Calculated properties

Crystal & Symmetry & System & Method & Remark & Result & experimental value \\
\hline
O2 Zr1 & P4_2/nmc & tetragonal structure & r2SCAN & - & lattice constant a 3.601 Å; lattice constant c 5.228 Å & a = 5.09, c = 5.18 Å (tetragonal) \\
Al0.75Sc0.25N (wurtzite), La content 16.7% of cation sites & - & (0001) layer biaxially strained by +1%, one Al28Sc12La8N48 quasirandom cell, no configurational averaging & r2SCAN & not checked against measurements & a 3.403 Å; c 5.165 Å & - \\
zinc-blende phase of Al0.67Sc0.33N in which magnesium substitutes for 4.17% of the cations and oxygen for 4.17% of the anions & - & σ = 0, single SQS configuration, Al30Sc16Mg2N46O2 & PBEsol & not checked against measurements & a 4.542 Å & - \\
Pca2₁ Hf0.5Zr0.5O2 with 6.25% Lu on cation sites, compensated by vacancies on 1.56% of O sites & - & (001) layer biaxially strained by -2%, one Hf15Zr15Lu2O63 quasirandom cell, no configurational averaging & PBEsol & not checked against measurements & a 5.143 Å; cell length b 4.944 Å; c 5.150 Å & - \\
rock-salt MgO with 1 Be for Mg in 16 formula units & - & (111) film at -2% biaxial strain, space group Cm, pseudocubic axes a ≤ b ≤ c & PBEsol & not checked against measurements & lattice constant a 4.151 Å; unit-cell dimension b 4.151 Å; lattice constant c 4.163 Å; volume per f.u. 17.92 Å³; largest departure of a unit-cell angle from 90° 1.3 ° & - \\
wz-Ga0.75Sc0.25N containing compensating V_cation (2.08% of cation sites) and V_N (2.08% of N sites) & - & σ = 0, single SQS configuration, Ga35Sc12N47 & HSE06 & - & a 3.279 Å; c 5.218 Å & - \\
layered hexagonal (held flat) GaN with Sc on 8.33% of the cation sites & - & clamped to the wurtzite phase's (0001) plane at +2% biaxial strain, one quasi-random Ga44Sc4N48 cell & PBEsol & not checked against measurements & a 3.274 Å; c 4.830 Å & - \\
Mg/Si co-doped rocksalt AlN with 4.17% Mg and 4.17% Si on the cation sites & - & σ = 0, single SQS configuration, Al44Mg2Si2N48 & r2SCAN & not checked against measurements & a 4.043 Å & - \\
Ca/Hf co-doped rocksalt AlN with 16.7% Ca and 16.7% Hf on the cation sites & - & σ = 0, single SQS configuration, Al32Ca8Hf8N48 & r2SCAN & not checked against measurements & a 4.348 Å & - \\
Ca/Ta co-doped rocksalt AlN with 33.3% Ca and 16.7% Ta on the cation sites & - & σ = 0, single SQS configuration, Al24Ca16Ta8N48 & PBEsol & not checked against measurements & a 4.468 Å & - \\
Pca2₁ Hf0.5Zr0.5O2 with 6.25% Ga on cation sites, compensated by vacancies on 1.56% of O sites & - & (111) layer biaxially strained by 0%, one Hf15Zr15Ga2O63 quasirandom cell, no configurational averaging & r2SCAN & not checked against measurements & a 5.265 Å; cell length b 5.038 Å; c 5.069 Å & - \\
polar orthorhombic (Pca21) HfO2 with Y on 6.25% of the cation sites and compensating vacancies on 1.56% of the O sites & - & (001) film at -3% biaxial strain, one quasi-random Hf30Y2O63 cell & PBEsol & not checked against measurements & a 5.084 Å; cell length b 4.882 Å; c 5.179 Å & - \\
zinc blende Al0.75Sc0.25N with Zn on 2.08% of the cation sites and Si on 2.08% of the cation sites & - & stress-free, one quasi-random Al34Sc12SiZnN48 cell & PBEsol & not checked against measurements & a 4.493 Å & - \\
polar o-ZrO2 with 12.5% of the cations replaced by Ti & - & (001) layer biaxially strained by 0%, one Zr28Ti4O64 quasirandom cell, no configurational averaging & LDA & not checked against measurements & a 5.186 Å; cell length b 4.971 Å; c 4.999 Å & - \\
gamma′-Cu3Al & - & a < b setting & RPBE & - & lattice constant a 4.280 Å; unit cell dimension b 5.2605 Å; lattice constant c 4.5825 Å & - \\
Gd-doped layered hexagonal Al0.75Sc0.25N (4.17% of cation sites, layers held flat) & - & σ = 0, single SQS configuration, Al34Sc12Gd2N48 & PBEsol & not checked against measurements & a 3.429 Å; c 4.308 Å & - \\